Calculated properties

| Crystal | Case | Functional | Remark | Result |
|---|---|---|---|---|
| amorphous In-Zn oxide (In:Zn = 5:1) | O atom (bonded to 3 In and 1 Zn at 1.90 to 2.22 Å), defect-free, quenched sample 6 | r2SCAN | such values missed their lab check; a learned potential made the glass | nuclear quadrupole coupling constant C_Q of ¹⁷O -2.37 MHz; EFG tensor asymmetry 0.01 |
| a-In–Ga–Zn–O with cation ratio In:Ga:Zn = 2:3:1 | O atom (bonded to 1 In and 2 Ga; 2.48 Å from the defect) at an O vacancy (charge +2; the missing O was bonded to 2 In, 1 Ga and 1 Zn; nearest metals In at 2.0 Å, Zn at 2.0 Å, In at 2.4 Å, Ga at 2.6 Å and Ga at 3.6 Å) | LAK on r²SCAN geometries | such values missed their lab check; a learned potential made the glass | nuclear quadrupole coupling constant C_Q of ¹⁷O 5.13 MHz |
| a-InGaO (In:Ga = 3:1) | O atom (bonded to 2 In and 2 Ga; 3.94 Å from the defect) at interstitial H (charge -1; as H on metal; nearest metals Ga at 1.7 Å, In at 2.3 Å, Ga at 2.9 Å, Ga at 3.2 Å and In at 3.3 Å) | LAK on r²SCAN geometries | such values missed their lab check; a learned potential made the glass; usually not the lowest form at this charge | nuclear quadrupole coupling constant C_Q of ¹⁷O -2.28 MHz |
| amorphous In-Ga-Zn oxide (In:Ga:Zn = 3:2:1) | O atom (bonded to 4 In; 3.63 Å from the defect) at interstitial H (charge -1; as H on metal; nearest metals Ga at 1.6 Å, Ga at 2.9 Å, In at 3.0 Å, Zn at 3.5 Å and Ga at 3.5 Å) | r2SCAN | such values missed their lab check; a learned potential made the glass; usually not the lowest form at this charge | nuclear quadrupole coupling constant C_Q of ¹⁷O 3.18 MHz; EFG tensor asymmetry 0.82 |
| a-InZnO (In:Zn = 1:5) | O atom (bonded to 1 In and 3 Zn; 2.56 Å from the defect) at interstitial H (charge -1; as H on metal; nearest metals Zn at 1.7 Å, Zn at 1.7 Å, Zn at 2.6 Å, In at 2.6 Å and In at 3.3 Å) | r2SCAN | such values missed their lab check; a learned potential made the glass; usually not the lowest form at this charge; the sign means little, as η is near 1 | nuclear quadrupole coupling constant C_Q of ¹⁷O -3.87 MHz; EFG tensor asymmetry 0.96 |
| amorphous In-Zn oxide (In:Zn = 1:3) | O atom (neighbours Zn at 1.97 Å (which has 4 O), Zn at 2.11 Å (4 O), In at 2.18 Å (5 O), In at 2.26 Å (6 O); 2.54 Å from the defect) at interstitial H (charge -1; as H on metal; nearest metals Zn at 1.6 Å, In at 1.9 Å, Zn at 2.4 Å, Zn at 3.1 Å and Zn at 3.4 Å) | r2SCAN | such values missed their lab check; a learned potential made the glass; usually not the lowest form at this charge; the sign means little, as η is near 1 | nuclear quadrupole coupling constant C_Q of ¹⁷O -1.85 MHz; EFG tensor asymmetry 0.95 |
| amorphous InGaZnO<sub>4</sub> quenched at 3 K/ps | O atom (bonded to 3 In and 1 Ga at 1.99 to 2.23 Å), sample 6, generated by quenching, no defect introduced | r2SCAN | such values missed their lab check; a learned potential made the glass | nuclear quadrupole coupling constant C_Q of ¹⁷O 2.55 MHz; EFG tensor asymmetry 0.56 |
| amorphous In-Ga-Zn oxide (In:Ga:Zn = 1:4:1) | O atom (bonded to 2 Ga; to 3 Ga without the defect; 3.18 Å from the defect) at an O vacancy (charge 0; the missing O was bonded to 2 Ga; nearest metals Ga at 1.7 Å, Ga at 1.7 Å, Zn at 2.7 Å, Ga at 2.9 Å and Zn at 3.1 Å) | r2SCAN | such values missed their lab check; a learned potential made the glass; the sign means little, as η is near 1 | nuclear quadrupole coupling constant C_Q of ¹⁷O 5.43 MHz; EFG tensor asymmetry 0.97 |
| a-InGaO (In:Ga = 1:2) | O atom (bonded to 2 In and 1 Ga; 3.23 Å from the defect) at an O vacancy (charge 0; the missing O was bonded to 2 In and 1 Ga; nearest metals In at 1.8 Å, Ga at 1.8 Å, In at 2.5 Å, Ga at 3.6 Å and Ga at 3.6 Å) | HSE06 on r²SCAN geometries | such values missed their lab check; a learned potential made the glass | nuclear quadrupole coupling constant C_Q of ¹⁷O 6.11 MHz |
| amorphous Ga-Zn oxide (Ga:Zn = 1:2) | O atom (bonded to 2 Ga and 1 Zn at 1.84 to 1.91 Å), defect-free, quenched sample 4 | r2SCAN | such values missed their lab check; a learned potential made the glass | nuclear quadrupole coupling constant C_Q of ¹⁷O 3.66 MHz; EFG tensor asymmetry 0.45 |
| a-GaZnO (Ga:Zn = 5:1) | O atom (bonded to 3 Ga; 2.00 Å from the defect) at an O vacancy (charge +2; the missing O was bonded to 3 Ga; nearest metals Ga at 2.2 Å, Ga at 2.4 Å, Ga at 2.5 Å, Ga at 2.5 Å and Ga at 2.8 Å) | r2SCAN | such values missed their lab check; a learned potential made the glass; includes a lasting rearrangement of the glass | nuclear quadrupole coupling constant C_Q of ¹⁷O 5.58 MHz; EFG tensor asymmetry 0.25 |
| amorphous In-Ga oxide (In:Ga = 2:1) | O atom (bonded to 3 In and 1 Ga; 2.89 Å from the defect) at interstitial H (charge +1; as a hydroxyl; nearest metals Ga at 2.6 Å, In at 2.7 Å, In at 2.8 Å, In at 2.8 Å and Ga at 3.1 Å) | HSE06 on r²SCAN geometries | such values missed their lab check; a learned potential made the glass; the sign means little, as η is near 1 | nuclear quadrupole coupling constant C_Q of ¹⁷O -2.46 MHz |
| a-InZnO (In:Zn = 2:1) | O atom (bonded to 2 In and 1 Zn; 3.58 Å from the defect) at an O vacancy with one H 4.4 Å away (charge -1; as H on metal; the missing O was bonded to 2 In and 2 Zn; the metals nearest to the vacant site are In at 1.8 Å, In at 2.0 Å, Zn at 2.2 Å, Zn at 3.2 Å and In at 3.5 Å) | HSE06 on r²SCAN geometries | such values missed their lab check; a learned potential made the glass; the structure isn't a minimum in HSE06; it may ionize in a larger cell; metals trap two of the electrons, and in HSE06 such forms are almost never as stable as charge +1 | nuclear quadrupole coupling constant C_Q of ¹⁷O 3.71 MHz |
| amorphous In-Ga-Zn oxide (In:Ga:Zn = 2:1:3) | O atom (bonded to 3 In and 1 Zn; 3.45 Å from the defect) at interstitial H (charge +1; as a hydroxyl; nearest metals In at 2.7 Å, In at 2.8 Å, Zn at 2.8 Å, Zn at 2.8 Å and Ga at 3.1 Å) | HSE06 on r²SCAN geometries | such values missed their lab check; a learned potential made the glass; includes a lasting rearrangement of the glass | nuclear quadrupole coupling constant C_Q of ¹⁷O -0.37 MHz |
| In<sub>2</sub>O<sub>3</sub> with an amorphous structure | O atom (bonded to 3 In at 2.10 to 2.11 Å), sample 5, generated by quenching, no defect introduced | r2SCAN | such values missed their lab check; a learned potential made the glass | nuclear quadrupole coupling constant C_Q of ¹⁷O 4.76 MHz; EFG tensor asymmetry 0.58 |
| amorphous In-Ga-Zn oxide (In:Ga:Zn = 3:1:1) | O atom (bonded to 2 In and 1 Zn; 3.66 Å from the defect) at an O vacancy with one H 3.9 Å away (charge +1; as H on metal; the missing O was bonded to 1 In and 3 Zn; the metals nearest to the vacant site are Zn at 2.0 Å, Zn at 2.1 Å, Zn at 2.4 Å, In at 2.5 Å and In at 3.0 Å) | LAK on r²SCAN geometries | such values missed their lab check; a learned potential made the glass | nuclear quadrupole coupling constant C_Q of ¹⁷O 4.36 MHz |